First-principles data

At the G0W0 from r²SCAN, with spin-orbit coupling where it matters, averaged at 300 K, over all directions level, ordered ZnSiSb₀.₅As₁.₅ (space group C2, no. 5) (start: r²SCAN, carriers: holes) shows an average hole effective mass (G0W0) of 0.35 m_0.

According to G0W0 from r²SCAN, with spin-orbit coupling where it matters, averaged at 300 K, over all directions, Pd₃P₂S₈ (palladium thiophosphate) (space group P3̄m1, no. 164) (start: r²SCAN, carriers: holes) has an average hole effective mass (G0W0) of 2.58 m_0.

According to G0W0 from r²SCAN, with spin-orbit coupling where it matters, averaged at 300 K, over all directions, Ba₂Ho(BO₃)₂Cl (space group P2₁/m, no. 11) (start: r²SCAN, carriers: holes) (remark: without spin-orbit coupling) has an average hole effective mass (G0W0) of 3.25 m_0.

At the G0W0 from r²SCAN, with spin-orbit coupling where it matters, averaged at 300 K, over all directions level, As₂S₃ (diarsenic trisulfide) (space group P2₁/c, no. 14) (start: r²SCAN, carriers: holes) shows an average hole effective mass (G0W0) of 0.85 m_0.

According to G0W0 from r²SCAN, with spin-orbit coupling where it matters, averaged at 300 K, over all directions, zinc blende aluminium arsenide (space group F4̄3m, no. 216) (start: r²SCAN, carriers: holes) has an average hole effective mass (G0W0) of 0.58 m_0.